Pt, (10-10) film, about 10 Å thick, with Rh for the outermost Pt
functional: r²SCAN
work function: 5.2 eV